DFT results

crystal, system, method, remark, "log10 of the gas-surface reaction rate per open site in s⁻¹ at 1 Torr and 150 °C, gas phase as the initial state", "log10 of the gas-surface reaction rate per open site in s⁻¹ at 1 Torr and 250 °C, gas phase as the initial state", "log10 of the gas-surface reaction rate per open site in s⁻¹ at 1 Torr and 350 °C, gas phase as the initial state", "log10 of the rate coefficient in s⁻¹ for crossing the activation barrier from the adsorbed state, 150 °C", "log10 of the rate coefficient in s⁻¹ for crossing the activation barrier from the adsorbed state, 250 °C", "log10 of the rate coefficient in s⁻¹ for crossing the activation barrier from the adsorbed state, 350 °C"
α-cristobalite SiO₂(101) at a surface fluorine density of 4.9 nm⁻², "ligand transfer F* + HCOOH → HCOO* + HF, which hands HCOO to a top Si atom (originally bonded to 3 O and 1 F), lateral cell area of 1.63 nm²", transition-state theory on ωB97M-V//r2SCAN+rVV10, r2SCAN+rVV10 missed its lab check on barriers; the products lie above the transition state, -4.9, -3.8, -3.1, 1.3, 3.1, 4.4